According to PET-OMat-S (machine-learned potential), MnCoCuAl in P4mm, no. 99 (remark: not the ground state) has a volume of 12.4 Å³ per atom. According to PET-OMAD-S (machine-learned potential), HgZnSiSe$_4$ in I$\bar{4}$, no. 82 has a volume of 24.1 Å³ per atom. At the PET-OMat-S (machine-learned potential) level, ordered AlSb$_{0.5}$As$_{0.5}$ in Pmc2$_1$, no. 26 (1/1 SL) shows a volume of 26.7 Å³ per atom. According to PBEsol, ordered AlAs$_{0.5}$P$_{0.5}$ in P3m1, no. 156 (3/3 SL) has a volume of 21.7 Å³ per atom.